Simulation summary

Task: estimate the r2SCAN result for a complex of one nitrogen vacancy and 2 fluorine atoms near the interface of Al2O3 on Al0.25Ga0.75N(0001) (distance from interface 1 1.5 Å, within Al0.25Ga0.75N, (0001) Ga-face in contact with Al2O3) (remark: one site in one model; the defect moves or rebonds away from this site; a lower state of another sort isn't counted; includes a wider rearrangement of the stack; not checked against measurements).
Answer: binding energy relative to 2 free F atoms (positive if bound), Fermi level at the VBM of Al0.25Ga0.75N 6.83 eV

Task: estimate the r2SCAN result for an O vacancy with added 2 F near the interface of amorphous La2O3 on amorphous HfO2 (0.5 Å into the amorphous HfO2 from interface 1) (remark: one site in one model; a lower structure may be missing; includes a wider rearrangement of the stack; not checked against measurements).
Answer: E_bind(2 F) referenced to free atoms, positive for binding, at EF = midgap of a-La2O3 11.67 eV

Task: estimate the HSE06 result for a near-interface O vacancy complexed with 2 F atoms at a-Al2O3/β-Ga2O3(-201) (distance into β-Ga2O3 from interface 1: 1.1 Å) (remark: one site in one model; not checked against measurements).
Answer: total detachment energy of 2 F to free atoms at unchanged charge state 0 7.10 eV and binding energy (positive if bound) relative to 2 free F atoms (Fermi level at the CBM of β-Ga2O3) 7.10 eV

Q: What does r2SCAN give for an O vacancy with added 2 F near the interface of amorphous SiO2 on amorphous InGaZnO4 (6.3 Å into the amorphous InGaZnO4 from interface 2) (remark: one site in one model; its depth differs with its charge; not checked against measurements)?
A: The total detachment energy of 2 F to free atoms at unchanged charge state 0 is 10.13 eV.

Task: estimate the r2SCAN result for a regular Ge-Ge bond with 2 added F atoms near the GeO2/Ge(001) interface (in the germanium, 1.1 Å away from interface 1) (remark: one site in one model; not checked against measurements).
Answer: total detachment energy of 2 F to free atoms at unchanged charge state 0 8.13 eV, binding energy relative to 2 free F atoms (positive if bound), Fermi level at the VBM of Ge 8.13 eV, E_bind (positive = bound) referenced to 2 F atoms in vacuum, EF = (E_VBM + E_CBM)/2 of Ge 8.13 eV and dissociation energy into 2 free F atoms, Fermi level at the CBM of Ge 8.13 eV